DFT results

With r²SCAN+rVV10, we obtain for a single nitrogen atom on a perfect, unsupported hexagonal SiO₂ double layer (where it lands) (remark: within the noise) a harmonic frequency of the adsorbate's highest mode (frozen substrate) of 72 cm⁻¹, a wavenumber of the guest's 2nd highest vibration in the harmonic approximation (sheet immobilised) of 41 cm⁻¹ and a harmonic wavenumber of the guest with the sheet held still (3rd highest mode, negative if imaginary) of -45 cm-1.
Calculations on a single bromine atom on a suspended graphene membrane with one carbon atom missing (where it lands) with r²SCAN+rVV10 yield a harmonic frequency of the adsorbate's highest mode (frozen substrate) of 239 cm⁻¹ and a wavenumber of the guest's 2nd highest vibration in the harmonic approximation (sheet immobilised) of 106 cm⁻¹.
Calculations on one H2 molecule on free-standing graphene with a 21.8° tilt boundary of pentagons and heptagons (at the transition state for passing through) with r²SCAN+rVV10 yield a harmonic frequency of the adsorbate's highest mode (frozen substrate) of 4427 cm⁻¹, a wavenumber of the guest's 2nd highest vibration in the harmonic approximation (sheet immobilised) of 2155 cm⁻¹, a wavenumber of the guest's 3rd highest vibration in the harmonic approximation (sheet immobilized) of 1867 cm⁻¹, a 4th highest harmonic wavenumber of the guest species (membrane atoms fixed) of 1571 cm⁻¹, a 5th highest harmonic wavenumber of the guest species (membrane atoms fixed) of 1542 cm⁻¹ and a ν_imag along the path (sheet atoms frozen) of 1213 cm⁻¹.
With r²SCAN+rVV10, we obtain for a free-standing h-BN monolayer with one N vacancy and one Br atom on its surface (the relaxed defect's two sides differ, and one is called the upper, where it lands from above) a harmonic frequency of the adsorbate's highest mode (frozen substrate) of 209 cm⁻¹.
Calculations on a single argon atom on a perfect, unsupported hexagonal SiO₂ double layer (at the transition state for passing through) with r²SCAN+rVV10 yield a harmonic frequency of the adsorbate's highest mode (frozen substrate) of 246 cm⁻¹ and a wavenumber of the guest's 2nd highest vibration in the harmonic approximation (sheet immobilised) of 244 cm⁻¹.
With r²SCAN+rVV10, we obtain for one H2 molecule on free-standing pristine monolayer InSe (at the transition state for passing through) a harmonic frequency of the adsorbate's highest mode (frozen substrate) of 4345 cm⁻¹, a wavenumber of the guest's 2nd highest vibration in the harmonic approximation (sheet immobilised) of 906 cm⁻¹, a wavenumber of the guest's 3rd highest vibration in the harmonic approximation (sheet immobilized) of 904 cm⁻¹, a 4th highest harmonic wavenumber of the guest species (membrane atoms fixed) of 289 cm⁻¹, a 5th highest harmonic wavenumber of the guest species (membrane atoms fixed) of 280 cm⁻¹ and a ν_imag along the path (sheet atoms frozen) of 478 cm⁻¹.
Calculations on one Se atom on free-standing pristine monolayer h-BN (where it lands) with r²SCAN+rVV10 yield a harmonic frequency of the adsorbate's highest mode (frozen substrate) of 204 cm⁻¹.
Calculations on a single B atom on freestanding pristine 1L h-BN (where it lands) with r²SCAN+rVV10 yield a harmonic frequency of the adsorbate's highest mode (frozen substrate) of 507 cm⁻¹, a wavenumber of the guest's 2nd highest vibration in the harmonic approximation (sheet immobilised) of 353 cm⁻¹ and a wavenumber of the guest's 3rd highest vibration in the harmonic approximation (sheet immobilized) of 206 cm⁻¹.
With r²SCAN+rVV10, we obtain for one Xe atom on free-standing graphene with a ten-atom hole (two fused rings) whose 8 rim atoms each carry one H (at the transition state for passing through) (remark: within the noise) a wavenumber of the guest's 2nd highest vibration in the harmonic approximation (sheet immobilised) of 73 cm⁻¹ and a ν_imag along the path (sheet atoms frozen) of 28 cm⁻¹.
Calculations on one H atom on free-standing pristine monolayer h-BN (where it lands) with r²SCAN+rVV10 yield a harmonic wavenumber of the guest with the sheet held still (3rd highest mode, negative if imaginary) of -203 cm-1.
Calculations on one He atom on free-standing graphene with a divacancy whose 4 rim atoms are replaced by O (at the transition state for passing through) with r²SCAN+rVV10 yield a harmonic frequency of the adsorbate's highest mode (frozen substrate) of 856 cm⁻¹, a wavenumber of the guest's 2nd highest vibration in the harmonic approximation (sheet immobilised) of 726 cm⁻¹ and a ν_imag along the path (sheet atoms frozen) of 432 cm⁻¹.
Calculations on one H2 molecule on free-standing monolayer h-BN with a four-atom hole (one N and its three neighbours) whose 6 rim atoms each carry one H (at the transition state for passing through) with r²SCAN+rVV10 yield a harmonic frequency of the adsorbate's highest mode (frozen substrate) of 4457 cm⁻¹, a wavenumber of the guest's 2nd highest vibration in the harmonic approximation (sheet immobilised) of 744 cm⁻¹, a wavenumber of the guest's 3rd highest vibration in the harmonic approximation (sheet immobilized) of 611 cm⁻¹, a 4th highest harmonic wavenumber of the guest species (membrane atoms fixed) of 288 cm⁻¹, a 5th highest harmonic wavenumber of the guest species (membrane atoms fixed) of 132 cm⁻¹ and a ν_imag along the path (sheet atoms frozen) of 291 cm⁻¹.
Calculations on one Ar atom on free-standing monolayer h-BN with a ten-atom hole (two fused rings) whose 8 rim atoms each carry one H (the relaxed defect's two sides differ, and one is called the upper, at the transition state for passing through) with r²SCAN+rVV10 yield a harmonic frequency of the adsorbate's highest mode (frozen substrate) of 142 cm⁻¹ and a wavenumber of the guest's 2nd highest vibration in the harmonic approximation (sheet immobilised) of 109 cm⁻¹.
With r²SCAN+rVV10, we obtain for a free-standing h-BN monolayer with one B vacancy and one P atom on its surface (at the transition state for passing through) a harmonic frequency of the adsorbate's highest mode (frozen substrate) of 697 cm⁻¹, a wavenumber of the guest's 2nd highest vibration in the harmonic approximation (sheet immobilised) of 697 cm⁻¹ and a harmonic wavenumber of the guest with the sheet held still (3rd highest mode, negative if imaginary) of -499 cm-1.
Calculations on one Kr atom on free-standing monolayer h-BN with a four-atom hole (one N and its three neighbours) whose 6 rim atoms are replaced by O (at the transition state for passing through) with r²SCAN+rVV10 yield a harmonic frequency of the adsorbate's highest mode (frozen substrate) of 190 cm⁻¹ and a wavenumber of the guest's 2nd highest vibration in the harmonic approximation (sheet immobilised) of 182 cm⁻¹.
Calculations on one Ne atom on free-standing graphene with a ten-atom hole (two fused rings) whose 8 rim atoms each carry one H (at the transition state for passing through) with r²SCAN+rVV10 (remark: within the noise) yield a wavenumber of the guest's 2nd highest vibration in the harmonic approximation (sheet immobilised) of 31 cm⁻¹ and a ν_imag along the path (sheet atoms frozen) of 82 cm⁻¹.
With r²SCAN+rVV10, we obtain for a free-standing h-BN monolayer with one B vacancy and one N atom on its surface (where it lands) a harmonic frequency of the adsorbate's highest mode (frozen substrate) of 828 cm⁻¹, a wavenumber of the guest's 2nd highest vibration in the harmonic approximation (sheet immobilised) of 827 cm⁻¹ and a wavenumber of the guest's 3rd highest vibration in the harmonic approximation (sheet immobilized) of 604 cm⁻¹.